Computed values

At the ωB97M-V//ωB97X-D3(BJ) level, the gas-phase dissociation CoFCl(tmeda)⁺ → CoF(tmeda)⁺ + Cl (tmeda: tetramethylethylenediamine) (remark: not checked against measurements) shows a dissociation energy (T = 0 K) of 2.14 eV.